Calculated properties

monoclinic ordered AlP0.2As0.4Sb0.4 (Cm), neutral antisite antimony on the aluminum sublattice (next to 3 As and 1 Sb), pure-element reservoirs, 30-atom supercell by DFT (PBE) → defect formation energy 2.20 eV
orthorhombic Al6P2AsSb3 (Pmm2), neutral vacant antimony site (site 3 of 3), pure-element reservoirs, 48-atom supercell by PW91 (remark: doubtful: it includes the strain energy of another functional's geometry) → defect formation energy 2.46 eV
monoclinic ordered WSe0.25S1.75 (Cm), neutral vacant sulfur site (site 3 of 7), pure-element reservoirs, 24-atom supercell by PBE+D3(BJ) → defect formation energy 3.53 eV
monoclinic Sb6SSe4Te4 (Cm), neutral sulfur interstitial, pure-element reservoirs, 30-atom supercell by optB88-vdW (remark: doubtful: it includes the strain energy of another functional's geometry) → defect formation energy 1.14 eV
TiTaNb2N4 (P3m1), neutral N vacancy (next to 3 Nb and 3 Ta), 32-atom cell, from the pure elements by optB88-vdW (remark: doubtful: it includes the strain energy of another functional's geometry) → defect formation energy 4.70 eV
trigonal GeSi4C (P3m1), neutral carbon interstitial, pure-element reservoirs, 24-atom supercell by DFT (PBE) (remark: doubtful: it includes the strain energy of another functional's geometry) → defect formation energy 2.70 eV
hexagonal Sc2CO (P-6m2), neutral vacant scandium site (next to 2 C and 3 O), pure-element reservoirs, 32-atom supercell by DFT (PBE) → defect formation energy 5.16 eV
FeNi3B4 (Pm), neutral Fe vacancy, 32-atom cell, from the pure elements by DFT (PBEsol) → defect formation energy 2.34 eV
trigonal ordered MoS0.5Se1.5 (P-3m1), neutral antisite sulfur on the molybdenum sublattice (next to 3 S and 3 Se), pure-element reservoirs, 36-atom supercell by PBE+D3(BJ) → defect formation energy 5.48 eV
cubic perovskite RbZnF3 (Pm-3m), neutral vacant zinc site, pure-element reservoirs, 35-atom supercell by MACE-MPA-0 (machine-learned potential) → defect formation energy 6.14 eV
monoclinic ordered In0.4Al0.6As (Cm), neutral vacant arsenic site (site 1 of 5), pure-element reservoirs, 30-atom supercell by LAK (remark: doubtful: it includes the strain energy of another functional's geometry) → defect formation energy 4.50 eV
tetragonal TiNbCN (I-4m2), neutral vacant nitrogen site (next to 2 Nb and 4 Ti), pure-element reservoirs, 32-atom supercell by PET-MAD-S 1.6 (machine-learned potential) → defect formation energy 2.41 eV
rhombohedral Zn2HfSnO6 (R3), neutral copper interstitial defect, pure-element reservoirs, 40-atom supercell by MACE-MPA-0 (machine-learned potential) → defect formation energy 3.06 eV
rhombohedral ordered In0.5Al0.5P0.5As0.5 (R3m), neutral antisite arsenic on the indium sublattice, pure-element reservoirs, 28-atom supercell by rSCAN (remark: doubtful: it includes the strain energy of another functional's geometry) → defect formation energy 2.16 eV
chalcopyrite AgInSe2, neutral copper interstitial defect, pure-element reservoirs, 32-atom supercell by DFT (r2SCAN) → defect formation energy 1.61 eV
orthorhombic ordered Ta0.25Nb0.75N (Pmm2), neutral carbon interstitial defect, pure-element reservoirs, 32-atom supercell by DFT-LDA → defect formation energy 5.39 eV
cubic Na3SbO3 (I-43m), neutral vacant sodium site, pure-element reservoirs, 28-atom supercell by DFT (PBEsol) → defect formation energy 3.21 eV
NbWS2Te2 (P-6m2), neutral Te interstitial, 24-atom cell, from the pure elements by optB88-vdW (remark: doubtful: it includes the strain energy of another functional's geometry) → defect formation energy 4.58 eV
LiAg2Ga (Fm-3m), neutral Li-on-Ga antisite, 32-atom cell, from the pure elements by DFT (PBE) (remark: doubtful: it includes the strain energy of another functional's geometry) → defect formation energy -0.01 eV
hexagonal Ni3InBi (P-6m2), neutral vacant indium site, pure-element reservoirs, 30-atom supercell by MACE-MPA-0 (machine-learned potential) → defect formation energy 2.50 eV
hexagonal HfMoN2 (P-6m2), neutral nitrogen interstitial, pure-element reservoirs, 36-atom supercell by DFT (PBE) → defect formation energy 3.36 eV
WS2 (P63/mmc), neutral H interstitial, 24-atom cell, S-rich by DFT-LDA (remark: doubtful: it includes the strain energy of another functional's geometry) → defect formation energy 1.44 eV
ScGaAl2Se6 (R3), neutral Xe interstitial, 40-atom cell, from the pure elements by DFT-LDA (remark: doubtful: it includes the strain energy of another functional's geometry) → defect formation energy 3.90 eV
tetragonal La2Ni2In (P4/mbm), neutral antisite nickel on the indium sublattice, pure-element reservoirs, 30-atom supercell by DFT (PBEsol) → defect formation energy 1.40 eV
cubic Ti6Ni16Ge7 (Fm-3m), neutral nickel interstitial, pure-element reservoirs, 29-atom supercell by PET-OMat-S (machine-learned potential) → defect formation energy -0.33 eV
anti-CdI2-type Ag2F, neutral vacant silver site, 27-atom cell, Ag-rich growth conditions by PET-OMat-S (machine-learned potential) → defect formation energy 0.57 eV
HfZrCN (R3m), neutral N vacancy, 28-atom cell, from the pure elements by optB88-vdW (remark: doubtful: it includes the strain energy of another functional's geometry) → defect formation energy 3.53 eV
InGa5P5As (P3m1), neutral Ga-on-As antisite, 48-atom cell, from the pure elements by PBE+D3(BJ) (remark: doubtful: it includes the strain energy of another functional's geometry) → defect formation energy 1.65 eV
rhombohedral Al4C3 (R-3m), neutral C vacancy (6-fold site), under -1.5% of biaxial strain in the (0001) plane, 28-atom cell, C-rich by SevenNet-l3i5 (machine-learned potential) → defect formation energy 2.41 eV
Li2ClBr (P4/mmm), neutral Li interstitial, 32-atom cell, from the pure elements by PBE+D3(BJ) (remark: doubtful: it includes the strain energy of another functional's geometry) → defect formation energy 1.83 eV
HfZrSe2Te2 (P3m1), neutral H interstitial, 24-atom cell, from the pure elements by DFT (PBEsol) (remark: doubtful: it includes the strain energy of another functional's geometry) → defect formation energy 0.65 eV
alpha-CuAlCl4, neutral vacant copper site, pure-element reservoirs, 24-atom supercell by DFT (PBEsol) → defect formation energy 0.54 eV